Calculated properties

We ran PBEsol on HSE06 geometries on an O monovacancy adjacent to a substitutional N impurity at the O site in ordered Hf0.5Zr0.5O2 (Pc) (polar orthorhombic phase, Hf and Zr in alternate (001) planes, charge 0, spin 1/2, on the O site with 1 Hf and 2 Zr at a mean 2.11 Å and the O site with 2 Hf and 2 Zr at a mean 2.19 Å, about C1 symmetry, nucleus: Zr with 5 O at 2.04 to 2.26 Å and 1 N at 2.07 Å, 3.93 Å from the atom with the most spin) (remark: the isotropic part lacks core polarization) and found that its anisotropic component (A∥ − A_iso)/2 of the ⁹¹Zr hyperfine tensor is -6.86 MHz. When interstitial Zr in monoclinic ZrO2 (P21/c) (charge -1, spin 1/2, about C1 symmetry, nucleus: Zr with 7 O at 2.04 to 2.29 Å, 3.37 Å from the atom with the most spin) is calculated with HSE06 hybrid DFT (remark: hardly checked against measurements for such a metal; the orbital term is left out, and may be large; the isotropic part lacks core polarization), the anisotropic component (A∥ − A_iso)/2 of the ⁹¹Zr hyperfine tensor is -0.39 MHz.